β-Si3N4(0001) with surface group densities of 6.0 nm⁻² (OH) and 6.0 nm⁻² (NH), tetrakis(dimethylamido)hafnium adsorbed, 1.50 nm² cell by optB88-vdW//r2SCAN+rVV10 (remark: not checked against measurements; the slab has a lower form) → E_ads of the molecule (negative = bound) -1.18 eV
amorphous HfO2 with 6.7 OH per 100 Å² of surface, (1,3-cyclohexadiene)(p-cymene)ruthenium adsorbed, 1.19 nm² cell by r2SCAN+rVV10 (remark: not checked against measurements; one patch of a glass that a learned potential made) → E_ads of the molecule (negative = bound) -1.44 eV
amorphous SiO2 with 4.1 OH per nm², tricarbonyl(1,3-cyclohexadiene)ruthenium adsorbed on a full inhibitor layer of (dimethylamino)trimethylsilane (bound by SiMe3(NMe2) + H* → SiC3H9* + C2H7N; 2.8 per nm²), 1.45 nm² cell by HSE06-D3(BJ)//r2SCAN+rVV10 (remark: not checked against measurements; one patch of a glass that a learned potential made; the slab has a lower form) → E_ads of the molecule (negative = bound) -0.57 eV
amorphous Al2O3 with 7.2 OH per 100 Å² of surface, bis(ethylcyclopentadienyl)ruthenium adsorbed on a full inhibitor layer of butylphosphonic acid (bound by BuPO3H2 + OH* → PC4H10O3* + H2O; 5.4 per nm²), 1.11 nm² cell by ωB97M-V//r2SCAN+rVV10 (remark: not checked against measurements; one patch of a glass that a learned potential made; the reference layer relaxed to a lower form; the slab has a lower form) → E_ads of the molecule (negative = bound) -0.85 eV
clean W(110), HfCl4 adsorbed on a full inhibitor layer of butyl(dimethylamino)dimethylsilane (bound by SiMe2(nBu)(NMe2) → SiC8H20N* + ½ H2; 2.0 per nm²), less one molecule per cell,, 1.48 nm² cell by rev-vdW-DF2//r2SCAN+rVV10 (remark: not checked against measurements; it binds more strongly between the inhibitors) → E_ads of the molecule (negative = bound) -0.51 eV
clean Mo(110), MoCl5 adsorbed on a full inhibitor layer of (dimethylamino)trimethylsilane (bound by SiMe3(NMe2) → SiC5H14N* + ½ H2; 2.0 per nm²), 1.54 nm² cell by rev-vdW-DF2//r2SCAN+rVV10 (remark: not checked against measurements; the inhibitors move aside, over an unknown barrier) → E_ads of the molecule (negative = bound) -2.94 eV
bare Ru(0001), bis(2,4-dimethylpentadienyl)ruthenium adsorbed on a full inhibitor layer of acetic acid (bound by AcOH → C2H3O2* + ½ H2; 7.6 per nm²), 1.57 nm² cell by optB88-vdW//r2SCAN+rVV10 (remark: not checked against measurements) → E_ads of the molecule (negative = bound) -0.67 eV